Computed values

r2SCAN meta-GGA predicts that YIn$_{2}$ScN$_{4}$ in Pm (lattice fixed to that of YIn$_{2}$GaN$_{4}$) (remark: without LO-TO splitting) has a maximum zone-center phonon frequency (no LO-TO splitting) of 666 1/cm.
r2SCAN meta-GGA predicts that ordered Cd$_{0.5}$Zn$_{0.5}$S$_{0.25}$Te$_{0.75}$ in Pm (lattice fixed to that of Hg$_{2}$Zn$_{2}$STe$_{3}$) (remark: without LO-TO splitting) has a maximum zone-center phonon frequency (no LO-TO splitting) of 243 1/cm.
r2SCAN meta-GGA gives Pt$_{5}$Pd in Cmmm (under +1.5% shear between [001] and [100]) (remark: without LO-TO splitting) a maximum zone-center phonon frequency (no LO-TO splitting) of 200 1/cm.
DFT (PBEsol) predicts that Mg$_{3}$Ga$_{3}$Si$_{2}$TaO$_{14}$ in P321 (remark: without LO-TO splitting) has a maximum zone-center phonon frequency (no LO-TO splitting) of 994 1/cm.
MACE-MPA-0+D3(BJ) (machine-learned potential) predicts that ordered CdSn$_{0.5}$Ge$_{0.5}$P$_{2}$ in I$\bar{4}$ (ε$_{biax}$ = +3.6% in the (100) plane) (remark: without LO-TO splitting) has a maximum zone-center phonon frequency (no LO-TO splitting) of 324 1/cm.
r2SCAN meta-GGA gives Cs$_{3}$InP$_{2}$ in Ibam (remark: without LO-TO splitting) a maximum zone-center phonon frequency (no LO-TO splitting) of 262 1/cm.
DFT (PBEsol) predicts that NaYRuH$_{6}$ in F$\bar{4}$3m (-2.4% biaxial strain in (111), no Poisson relaxation) (remark: without LO-TO splitting) has a maximum zone-center phonon frequency (no LO-TO splitting) of 1864 1/cm.
PET-OMAD-S (machine-learned potential) gives Be$_{3}$MgTe$_{4}$ in P$\bar{4}$3m (remark: without LO-TO splitting) a maximum zone-center phonon frequency (no LO-TO splitting) of 485 1/cm.
MACE-MPA-0 (machine-learned potential) predicts that MnAu$_{2}$Ga in Fm$\bar{3}$m (remark: without LO-TO splitting) has a maximum zone-center phonon frequency (no LO-TO splitting) of 152 1/cm.
DFT (PBEsol) gives CsRb$_{2}$SbF$_{6}$ in R3 (remark: without LO-TO splitting) a maximum zone-center phonon frequency (no LO-TO splitting) of 438 1/cm.
DFT (PBEsol) predicts that Ga$_{7}$P$_{3}$As$_{2}$Sb$_{2}$ in R3m (under +3.6% shear between [11$\bar{2}$0] and [0001]) (remark: without LO-TO splitting) has a maximum zone-center phonon frequency (no LO-TO splitting) of 360 1/cm.
r2SCAN meta-GGA gives CsK$_{2}$Br$_{3}$ in Immm (P = 2 GPa) (remark: without LO-TO splitting) a maximum zone-center phonon frequency (no LO-TO splitting) of 146 1/cm.